Relaxed structures from a DFT study of S on As's site in InGaAs2 (P-4m2)

They can include metastable forms and reference structures, such as a clean host or a free molecule. Learned potentials proposed many of the starting structures, and made any amorphous part.

A periodic cell (As127Ga64In64S, charge +1), relaxed in HSE06:
256
Lattice="-16.6389 0 11.8529 16.6389 0 11.8529 0 16.6389 -11.8529" pbc="T T T"
As -0.004 14.561 -10.258
Ga -2.082 14.561 -8.888
Ga 2.072 14.564 -8.888
In -0.002 8.32 -5.925
In -0.002 12.479 -5.925
In -4.164 16.636 -5.922
As -0.001 6.24 -4.332
As -4.159 10.4 -4.334
As -0.001 10.399 -4.332
As 4.162 10.399 -4.33
As -8.32 14.556 -4.331
As -4.166 14.553 -4.324
As 0 14.559 -4.333
As 4.165 14.554 -4.34
As 8.32 14.563 -4.33
Ga 2.08 6.244 -2.967
Ga -2.081 10.4 -2.964
Ga 2.077 10.4 -2.962
Ga 6.236 10.399 -2.954
Ga -10.391 14.561 -2.958
Ga -6.248 14.561 -2.957
Ga -2.08 14.562 -2.964
Ga 2.081 14.556 -2.968
Ga 6.238 14.558 -2.962
Ga 10.401 14.558 -2.962
As -2.074 8.319 -1.598
As 2.081 8.32 -1.596
As -6.232 12.46 -1.584
As -2.074 12.48 -1.598
As 2.082 12.479 -1.596
As 6.239 12.481 -1.593
As 2.082 16.636 -1.599
In 0.002 4.159 -0.002
In 4.159 4.162 -0.001
In -4.144 8.307 -0.001
In 0.004 8.318 0.001
In 4.159 8.32 0.002
In 8.319 8.317 0.003
In -8.32 12.498 -0.015
In -4.144 12.492 -0.001
In 0.004 12.481 0.001
In 4.159 12.48 0.002
In 8.319 12.483 0.003
In 12.48 12.48 0.002
In -8.32 16.625 -0.004
In 4.159 16.637 -0.002
In 12.479 16.637 -0.001
As -4.159 2.077 1.595
As -0.001 2.08 1.594
As 4.158 2.082 1.595
As -4.154 6.233 1.594
As 0.002 6.238 1.594
As 4.159 6.24 1.595
As 8.319 6.233 1.594
As -8.32 6.262 1.611
As -12.471 10.399 1.578
S -8.32 10.399 1.604
As -4.169 10.399 1.578
As -0.008 10.4 1.594
As 4.156 10.4 1.595
As 8.319 10.4 1.594
As 12.483 10.4 1.596
As -8.319 14.536 1.611
As -12.487 14.565 1.594
As -4.152 14.565 1.594
As 0.004 14.561 1.594
As 4.16 14.56 1.595
As 8.319 14.566 1.594
As 12.479 14.56 1.595
Ga -6.239 2.08 2.961
Ga -2.08 2.078 2.964
Ga 2.079 2.082 2.964
Ga 6.238 2.079 2.961
Ga -6.226 6.232 2.96
Ga -2.073 6.235 2.965
Ga 2.081 6.239 2.964
Ga 6.24 6.237 2.961
Ga -14.558 10.399 2.972
Ga -10.436 10.399 2.988
Ga -6.204 10.399 2.989
Ga -2.082 10.399 2.972
Ga 2.076 10.4 2.965
Ga 6.238 10.4 2.961
Ga 10.4 10.4 2.961
Ga 14.562 10.4 2.966
Ga -10.414 14.566 2.96
Ga -6.225 14.566 2.96
Ga -2.072 14.564 2.965
Ga 2.082 14.561 2.964
Ga 6.24 14.562 2.961
Ga 10.399 14.562 2.961
As -2.083 -0.001 4.335
As 2.078 0.002 4.332
As -6.24 4.161 4.332
As -2.079 4.158 4.332
As 2.082 4.162 4.334
As 6.24 4.159 4.331
As -10.38 8.318 4.322
As -6.26 8.318 4.322
As -2.082 8.318 4.329
As 2.078 8.319 4.331
As 6.238 8.319 4.328
As 10.4 8.319 4.328
As -14.558 12.481 4.33
As -10.38 12.479 4.322
As -6.259 12.48 4.322
As -2.081 12.481 4.329
As 2.078 12.48 4.331
As 6.239 12.481 4.328
As 10.4 12.481 4.328
As 14.56 12.48 4.332
In -8.32 0.001 5.926
In -0.003 0.001 5.927
In 4.157 0.001 5.926
In 8.32 0.001 5.925
In -8.32 4.159 5.926
In -4.158 4.159 5.927
In 0.002 4.159 5.927
In 4.163 4.163 5.93
In 8.319 4.159 5.925
In 12.475 4.163 5.93
In -12.481 8.328 5.922
In -8.32 8.321 5.947
In -4.16 8.329 5.921
In 0.001 8.32 5.927
In 4.16 8.318 5.923
In 8.319 8.318 5.919
In 12.478 8.319 5.923
In -12.48 12.47 5.921
In -8.319 12.477 5.947
In -4.159 12.47 5.921
In 0.001 12.479 5.927
In 4.16 12.481 5.923
In 8.319 12.481 5.919
In 12.478 12.481 5.924
In 4.164 16.636 5.93
As -12.478 2.079 7.522
As -8.32 2.079 7.522
As -4.161 2.079 7.522
As 0 2.08 7.521
As 4.161 2.081 7.521
As 8.319 2.08 7.52
As 12.478 2.081 7.521
As -12.475 6.244 7.514
As -8.32 6.235 7.525
As -4.165 6.244 7.513
As 0 6.24 7.52
As 4.165 6.246 7.528
As 8.319 6.243 7.521
As 12.472 6.246 7.528
As -8.32 10.399 7.534
As -4.162 10.399 7.523
As 0 10.4 7.521
As 4.158 10.399 7.519
As 8.319 10.4 7.515
As -4.164 14.554 7.513
As 0 14.559 7.52
As 4.166 14.553 7.529
Ga -14.56 2.082 8.889
Ga -10.399 2.082 8.889
Ga -6.24 2.082 8.889
Ga -2.08 2.083 8.888
Ga 2.079 2.078 8.888
Ga 6.24 2.078 8.887
Ga 10.398 2.078 8.887
Ga -10.402 6.241 8.892
Ga -6.238 6.241 8.892
Ga -2.081 6.244 8.885
Ga 2.079 6.237 8.889
Ga 6.247 6.238 8.895
Ga 10.39 6.238 8.895
Ga 14.558 6.237 8.889
Ga -6.236 10.4 8.899
Ga -2.077 10.4 8.891
Ga 2.079 10.399 8.888
Ga 6.24 10.399 8.875
Ga 10.398 10.4 8.875
Ga -2.081 14.555 8.885
Ga 2.08 14.562 8.889
As -10.401 -0.001 10.261
As -6.238 -0.001 10.261
As -2.077 0.002 10.256
As 6.24 0.001 10.257
As 10.399 0 10.257
As -14.557 4.163 10.254
As -10.4 4.159 10.258
As -6.24 4.16 10.258
As -2.082 4.164 10.254
As 2.077 4.158 10.256
As 6.238 4.16 10.26
As 10.4 4.16 10.26
As 14.561 4.158 10.256
As -10.4 8.318 10.261
As -6.24 8.319 10.261
As -2.082 8.321 10.257
As 2.073 8.319 10.255
As 6.231 8.338 10.268
As 10.406 8.338 10.268
As -6.239 12.481 10.26
As -2.082 12.479 10.257
As 2.073 12.48 10.255
As 6.231 12.46 10.269
As -2.083 16.635 10.254
In 8.319 4.173 11.849
In 8.318 8.301 11.838
In -12.484 0.007 11.851
In -4.155 0.008 11.851
In 0.003 0.001 11.851
In 8.319 0.009 11.852
In 16.636 0.001 11.851
In -8.32 4.152 11.852
In -4.159 4.162 11.852
In -0.003 4.159 11.851
In 4.155 4.152 11.85
In 12.483 4.152 11.85
In -4.159 8.32 11.855
In -0.005 8.318 11.854
In 4.143 8.306 11.852
In -0.005 12.481 11.854
In 4.143 12.492 11.853
As -8.319 2.065 13.447
As -4.158 2.083 13.448
As 0 2.08 13.447
As 4.159 2.077 13.448
As 8.319 2.094 13.447
As -4.16 6.24 13.448
As -0.003 6.238 13.448
As 4.152 6.233 13.447
As 0.007 10.399 13.448
Ga -6.238 2.08 14.814
Ga -2.079 2.083 14.817
Ga 2.079 2.078 14.817
Ga 6.238 2.08 14.814
Ga -6.24 6.238 14.814
Ga -2.082 6.239 14.818
Ga 2.072 6.235 14.818
Ga 6.225 6.232 14.814
As -10.4 -0.001 16.184
As -6.239 -0.001 16.184
As -2.078 0.003 16.185
As 2.083 -0.001 16.188
As 6.241 0.001 16.185
As 10.398 0.002 16.185
As -6.241 4.159 16.184
As -2.083 4.162 16.188
As 2.078 4.157 16.185
As 6.239 4.16 16.185
As -2.079 8.319 16.185
As 2.08 8.318 16.183
In -4.157 0.001 17.779
In 0.003 0.001 17.78
In -0.002 4.159 17.78
In 4.157 4.158 17.78
As 0 2.08 19.374
Ga -2.08 2.077 20.741
As 2.077 0.002 22.11

A periodic cell (As127Ga64In64S, charge +1), relaxed in DD-r2SCAN (8% exact exchange):
256
Lattice="-16.578 0 11.8196 16.578 0 11.8196 0 16.578 -11.8196" pbc="T T T"
As -0.004 14.507 -10.225
Ga -2.075 14.507 -8.863
Ga 2.064 14.511 -8.862
In -0.002 8.289 -5.908
In -0.002 12.433 -5.908
In -4.149 16.575 -5.905
As -0.001 6.217 -4.316
As -4.144 10.361 -4.318
As -0.001 10.361 -4.315
As 4.146 10.361 -4.313
As -8.29 14.502 -4.315
As -4.151 14.499 -4.308
As -0.001 14.506 -4.316
As 4.149 14.501 -4.323
As 8.288 14.51 -4.313
Ga 2.073 6.221 -2.959
Ga -2.073 10.361 -2.956
Ga 2.069 10.361 -2.953
Ga -2.073 14.509 -2.955
Ga 2.073 14.502 -2.959
Ga 6.214 14.504 -2.953
Ga 10.362 14.504 -2.953
Ga 6.212 10.361 -2.945
Ga -10.354 14.508 -2.949
Ga -6.226 14.508 -2.949
As -2.066 8.288 -1.597
As 2.074 8.29 -1.595
As -6.209 12.414 -1.583
As -2.066 12.434 -1.597
As 2.074 12.433 -1.595
As 6.216 12.435 -1.591
As 2.074 16.574 -1.598
In 0.002 4.144 -0.002
In 4.143 4.147 -0.001
In -4.128 8.276 0
In 0.004 8.287 0.002
In 4.143 8.289 0.003
In 8.288 8.286 0.004
In -4.128 12.446 0
In 0.004 12.435 0.002
In 4.143 12.433 0.003
In 8.288 12.436 0.004
In 12.433 12.433 0.003
In -8.29 12.452 -0.015
In -8.29 16.564 -0.003
In 4.143 16.576 -0.001
In 12.433 16.576 -0.001
As -4.144 2.069 1.595
As -0.001 2.072 1.594
As 4.143 2.075 1.595
As -8.29 6.24 1.61
As -4.138 6.21 1.594
As 0.002 6.215 1.594
As 4.144 6.216 1.595
As 8.288 6.21 1.594
As -12.425 10.361 1.578
S -8.29 10.361 1.604
As -4.154 10.361 1.578
As -0.008 10.361 1.594
As 4.14 10.361 1.596
As 8.288 10.361 1.594
As 12.437 10.361 1.596
As -12.441 14.512 1.594
As -8.29 14.482 1.61
As -4.138 14.512 1.594
As 0.002 14.507 1.594
As 4.144 14.506 1.595
As 8.288 14.513 1.594
As 12.433 14.506 1.595
Ga -6.216 2.073 2.953
Ga -2.072 2.07 2.956
Ga 2.071 2.075 2.956
Ga 6.215 2.071 2.953
Ga -6.203 6.21 2.953
Ga -2.065 6.212 2.957
Ga 2.074 6.215 2.957
Ga 6.216 6.214 2.953
Ga -14.504 10.361 2.964
Ga -10.4 10.361 2.982
Ga -6.18 10.361 2.982
Ga -2.075 10.361 2.964
Ga 2.068 10.361 2.957
Ga 6.215 10.361 2.954
Ga 10.362 10.361 2.954
Ga 14.509 10.361 2.957
Ga -10.376 14.512 2.953
Ga -6.203 14.512 2.953
Ga -2.065 14.511 2.957
Ga 2.074 14.507 2.957
Ga 6.217 14.508 2.953
Ga 10.36 14.508 2.953
As -2.076 -0.002 4.319
As 2.07 0.002 4.317
As -6.217 4.146 4.316
As -2.071 4.142 4.317
As 2.075 4.146 4.319
As 6.217 4.143 4.316
As -10.342 8.289 4.307
As -6.237 8.289 4.307
As -2.074 8.287 4.314
As 2.07 8.288 4.316
As 6.215 8.288 4.313
As 10.361 8.288 4.313
As -14.505 12.435 4.314
As -10.342 12.433 4.307
As -6.237 12.434 4.307
As -2.074 12.435 4.314
As 2.07 12.434 4.316
As 6.215 12.435 4.313
As 10.361 12.435 4.313
As 14.507 12.434 4.316
In -8.29 0.001 5.91
In -0.003 0.001 5.911
In 4.141 0.001 5.91
In 8.288 0.001 5.91
In -8.29 4.143 5.91
In -4.142 4.143 5.91
In 0.002 4.143 5.911
In 4.148 4.147 5.914
In 8.288 4.143 5.91
In 12.429 4.147 5.914
In -12.435 8.298 5.905
In -8.29 8.291 5.931
In -4.145 8.298 5.905
In 0.001 8.289 5.912
In 4.145 8.288 5.907
In 8.288 8.287 5.903
In 12.432 8.288 5.907
In -12.435 12.424 5.905
In -8.29 12.431 5.931
In -4.144 12.424 5.905
In 0.001 12.433 5.912
In 4.145 12.435 5.907
In 8.288 12.435 5.903
In 12.432 12.435 5.907
In 4.148 16.575 5.914
As -12.433 2.071 7.505
As -8.29 2.072 7.504
As -4.146 2.071 7.505
As -0.001 2.072 7.505
As 4.145 2.073 7.505
As 8.288 2.073 7.504
As 12.432 2.073 7.505
As -12.429 6.221 7.496
As -8.29 6.212 7.507
As -4.15 6.221 7.496
As 0 6.217 7.503
As 4.15 6.223 7.512
As 8.288 6.22 7.505
As 12.426 6.223 7.512
As -8.29 10.361 7.517
As -4.147 10.361 7.506
As 0 10.361 7.504
As 4.143 10.361 7.502
As 8.288 10.361 7.498
As -4.15 14.501 7.496
As 0 14.506 7.503
As 4.15 14.499 7.512
Ga 6.217 10.361 8.85
Ga 10.36 10.361 8.85
Ga -14.507 2.075 8.864
Ga -10.361 2.074 8.864
Ga -6.218 2.074 8.864
Ga -2.073 2.075 8.864
Ga 2.071 2.07 8.864
Ga 6.217 2.07 8.864
Ga 10.36 2.07 8.864
Ga -10.364 6.218 8.867
Ga -6.216 6.218 8.867
Ga -2.074 6.221 8.861
Ga 2.072 6.214 8.864
Ga 6.224 6.215 8.871
Ga 10.352 6.215 8.871
Ga 14.505 6.214 8.864
Ga -6.214 10.361 8.875
Ga -2.07 10.361 8.867
Ga 2.072 10.361 8.864
Ga -2.074 14.502 8.861
Ga 2.072 14.509 8.864
As -10.363 -0.001 10.228
As -6.216 -0.001 10.228
As -2.071 0.002 10.224
As 6.216 0 10.225
As 10.361 0 10.225
As -14.504 4.148 10.222
As -10.362 4.144 10.226
As -6.217 4.144 10.226
As -2.075 4.148 10.222
As 2.069 4.142 10.224
As 6.215 4.145 10.228
As 10.362 4.145 10.228
As 14.507 4.142 10.224
As -10.362 8.288 10.229
As -6.217 8.288 10.229
As -2.075 8.29 10.225
As 2.065 8.288 10.223
As 6.208 8.308 10.236
As 10.369 8.308 10.236
As -6.217 12.435 10.229
As -2.075 12.433 10.225
As 2.065 12.434 10.223
As 6.208 12.414 10.236
As -2.075 16.574 10.222
In -12.439 0.008 11.818
In -4.141 0.008 11.818
In 0.002 0.001 11.818
In 8.288 0.008 11.819
In 16.574 0.001 11.818
In -8.29 4.136 11.819
In -4.145 4.147 11.819
In -0.004 4.144 11.818
In 4.139 4.136 11.818
In 12.437 4.136 11.818
In 8.288 4.159 11.817
In -4.145 8.289 11.823
In -0.005 8.287 11.821
In 4.127 8.276 11.82
In 8.288 8.27 11.804
In -0.005 12.435 11.821
In 4.127 12.446 11.82
As -8.29 2.057 13.414
As -4.144 2.075 13.415
As -0.001 2.072 13.414
As 4.143 2.069 13.415
As 8.288 2.087 13.414
As -4.145 6.216 13.415
As -0.004 6.215 13.414
As 4.137 6.21 13.413
As 0.007 10.361 13.414
Ga -6.216 2.072 14.773
Ga -2.072 2.075 14.776
Ga 2.071 2.07 14.776
Ga 6.215 2.073 14.773
Ga -6.218 6.214 14.773
Ga -2.075 6.215 14.776
Ga 2.064 6.212 14.777
Ga 6.202 6.21 14.772
As -10.362 -0.001 16.136
As -6.217 -0.001 16.136
As -2.071 0.002 16.137
As 2.075 -0.002 16.139
As 6.217 0.001 16.136
As 10.36 0.001 16.136
As -6.218 4.143 16.136
As -2.076 4.146 16.139
As 2.07 4.142 16.137
As 6.216 4.146 16.136
As -2.071 8.288 16.136
As 2.073 8.287 16.134
In -4.142 0.001 17.73
In 0.002 0.001 17.73
In -0.003 4.143 17.73
In 4.141 4.143 17.73
As -0.001 2.072 19.324
Ga -2.073 2.07 20.683
As 2.069 0.002 22.044

A periodic cell (As127Ga64In64S, charge +1), relaxed in r2SCAN:
256
Lattice="-16.6121 0 11.8449 16.6121 0 11.8449 0 16.6121 -11.8449" pbc="T T T"
As -0.004 14.537 -10.246
Ga -2.079 14.537 -8.882
Ga 2.068 14.54 -8.881
In -0.002 8.306 -5.921
In -0.002 12.459 -5.921
In -4.158 16.609 -5.918
As -0.001 6.229 -4.324
As -4.153 10.383 -4.326
As -0.001 10.383 -4.324
As 4.154 10.382 -4.321
As -8.307 14.532 -4.323
As -4.16 14.529 -4.316
As -0.001 14.536 -4.324
As 4.157 14.531 -4.332
As 8.306 14.54 -4.321
Ga 2.077 6.233 -2.965
Ga -2.077 10.383 -2.962
Ga 2.073 10.382 -2.959
Ga 6.225 10.382 -2.951
Ga -10.375 14.537 -2.955
Ga -6.239 14.538 -2.955
Ga -2.077 14.539 -2.961
Ga 2.077 14.532 -2.965
Ga 6.227 14.534 -2.959
Ga 10.384 14.534 -2.959
As -2.071 8.305 -1.601
As 2.078 8.307 -1.599
As -6.222 12.44 -1.588
As -2.07 12.46 -1.601
As 2.078 12.458 -1.599
As 6.229 12.46 -1.595
As 2.078 16.608 -1.602
In 0.002 4.152 -0.002
In 4.152 4.155 -0.001
In -4.137 8.293 0
In 0.004 8.304 0.002
In 4.152 8.306 0.003
In 8.305 8.303 0.004
In -8.307 12.477 -0.015
In -4.137 12.472 0
In 0.004 12.461 0.002
In 4.152 12.459 0.003
In 8.306 12.462 0.003
In 12.459 12.459 0.003
In -8.307 16.597 -0.003
In 4.152 16.61 -0.001
In 12.459 16.61 -0.001
As -4.153 2.074 1.599
As -0.001 2.076 1.599
As 4.151 2.079 1.599
As -4.147 6.223 1.598
As 0.002 6.228 1.599
As 4.152 6.229 1.6
As 8.305 6.222 1.598
As -8.307 6.253 1.615
As -12.452 10.382 1.582
S -8.307 10.382 1.609
As -4.162 10.382 1.582
As -0.008 10.382 1.598
As 4.148 10.383 1.6
As 8.305 10.383 1.599
As 12.462 10.383 1.6
As -12.467 14.542 1.598
As -8.307 14.512 1.615
As -4.146 14.542 1.598
As 0.003 14.537 1.599
As 4.153 14.536 1.6
As 8.306 14.543 1.598
As 12.458 14.536 1.6
Ga -6.229 2.077 2.959
Ga -2.077 2.074 2.963
Ga 2.075 2.079 2.963
Ga 6.227 2.076 2.959
Ga -6.216 6.223 2.959
Ga -2.07 6.224 2.963
Ga 2.078 6.228 2.963
Ga 6.229 6.227 2.96
Ga -14.534 10.382 2.971
Ga -10.421 10.382 2.988
Ga -6.193 10.382 2.988
Ga -2.079 10.382 2.97
Ga 2.072 10.383 2.964
Ga 6.228 10.383 2.96
Ga 10.383 10.383 2.96
Ga 14.539 10.383 2.964
Ga -10.397 14.542 2.959
Ga -6.216 14.542 2.959
Ga -2.069 14.54 2.963
Ga 2.078 14.537 2.963
Ga 6.229 14.538 2.96
Ga 10.381 14.538 2.96
As -2.08 -0.002 4.328
As 2.074 0.002 4.325
As -6.23 4.154 4.325
As -2.075 4.151 4.325
As 2.079 4.155 4.328
As 6.23 4.151 4.324
As -10.364 8.305 4.315
As -6.25 8.306 4.315
As -2.078 8.304 4.323
As 2.074 8.306 4.324
As 6.228 8.305 4.321
As 10.383 8.305 4.321
As -14.536 12.461 4.323
As -10.364 12.459 4.315
As -6.25 12.459 4.315
As -2.078 12.461 4.323
As 2.074 12.459 4.324
As 6.228 12.46 4.321
As 10.383 12.46 4.321
As 14.536 12.46 4.324
As 2.079 16.61 4.328
In -8.307 0.001 5.922
In -0.003 0.001 5.924
In 4.15 0.001 5.923
In 8.306 0.001 5.922
In -8.307 4.152 5.922
In -4.151 4.152 5.923
In 0.002 4.152 5.923
In 4.156 4.156 5.927
In 8.305 4.152 5.922
In 12.454 4.156 5.927
In -12.461 8.315 5.918
In -8.307 8.308 5.944
In -4.153 8.315 5.918
In 0.001 8.306 5.924
In 4.153 8.305 5.92
In 8.305 8.304 5.915
In 12.457 8.305 5.92
In -12.46 12.45 5.918
In -4.153 12.45 5.918
In -8.307 12.456 5.944
In 0.001 12.459 5.924
In 4.153 12.46 5.92
In 8.305 12.461 5.915
In 12.458 12.46 5.92
In 4.157 16.609 5.927
As -12.459 2.075 7.522
As -8.307 2.076 7.521
As -4.155 2.076 7.522
As -0.001 2.077 7.522
As 4.154 2.077 7.522
As 8.305 2.077 7.521
As 12.457 2.077 7.522
As -12.455 6.234 7.514
As -8.307 6.225 7.524
As -4.159 6.234 7.513
As 0 6.229 7.52
As 4.159 6.236 7.529
As 8.305 6.233 7.522
As 12.452 6.236 7.529
As -8.307 10.382 7.534
As -4.156 10.382 7.523
As 0 10.382 7.521
As 4.151 10.382 7.519
As 8.305 10.383 7.515
As -4.159 14.531 7.513
As 0 14.536 7.52
As 4.159 14.529 7.529
Ga -14.537 2.079 8.883
Ga -10.383 2.079 8.883
Ga -6.231 2.079 8.883
Ga -2.077 2.079 8.883
Ga 2.076 2.074 8.883
Ga 6.23 2.074 8.882
Ga 10.381 2.074 8.882
Ga -10.385 6.231 8.886
Ga -6.228 6.231 8.886
Ga -2.078 6.234 8.88
Ga 2.076 6.227 8.883
Ga 6.237 6.228 8.89
Ga 10.373 6.228 8.89
Ga 14.535 6.226 8.883
Ga -6.226 10.383 8.894
Ga -2.074 10.383 8.886
Ga 2.076 10.382 8.883
Ga 6.229 10.382 8.869
Ga 10.381 10.383 8.869
Ga -2.078 14.531 8.88
Ga 2.076 14.538 8.884
As -10.384 -0.001 10.249
As -6.229 -0.001 10.249
As -2.075 0.002 10.245
As 6.229 0 10.246
As 10.382 0 10.246
As -14.534 4.156 10.243
As -10.383 4.153 10.246
As -6.23 4.153 10.246
As -2.08 4.157 10.243
As 2.074 4.151 10.245
As 6.228 4.153 10.249
As 10.383 4.153 10.249
As 14.537 4.151 10.245
As -10.383 8.305 10.25
As -6.23 8.305 10.25
As -2.079 8.307 10.246
As 2.069 8.305 10.244
As -6.23 12.46 10.25
As -2.079 12.458 10.246
As 2.069 12.459 10.244
As -2.08 16.608 10.243
As 6.22 8.325 10.257
As 10.39 8.325 10.257
As 6.22 12.44 10.257
In -12.464 0.008 11.843
In -4.149 0.008 11.843
In 0.002 0.001 11.843
In 8.306 0.009 11.844
In 16.609 0.001 11.843
In -8.307 4.144 11.845
In 4.148 4.145 11.843
In 12.463 4.145 11.843
In -4.153 4.155 11.844
In -0.003 4.152 11.843
In 8.305 4.167 11.842
In -4.153 8.306 11.848
In -0.005 8.304 11.847
In 4.135 8.293 11.845
In 8.305 8.288 11.83
In -0.005 12.461 11.847
In 4.136 12.472 11.845
As -8.307 2.061 13.443
As -4.152 2.079 13.444
As 0 2.076 13.444
As 4.151 2.074 13.444
As 8.305 2.091 13.443
As -4.154 6.229 13.445
As -0.004 6.228 13.444
As 4.145 6.223 13.443
As 0.007 10.382 13.444
Ga -6.229 2.076 14.804
Ga -2.076 2.079 14.808
Ga 2.075 2.074 14.808
Ga 6.228 2.077 14.804
Ga -6.231 6.227 14.805
Ga -2.079 6.228 14.808
Ga 2.068 6.224 14.808
Ga 6.215 6.223 14.804
As -10.384 -0.001 16.169
As -6.23 -0.001 16.169
As -2.075 0.002 16.17
As 6.23 0.001 16.169
As 10.381 0.002 16.169
As -6.231 4.151 16.169
As -2.08 4.154 16.173
As 2.074 4.15 16.17
As 6.228 4.154 16.169
As -2.076 8.306 16.169
As 2.077 8.304 16.168
In -4.151 0.001 17.768
In 0.002 0.001 17.768
In -0.003 4.152 17.768
In 4.15 4.152 17.768
As -0.001 2.076 19.366
Ga -2.077 2.074 20.728
As 2.074 0.002 22.09
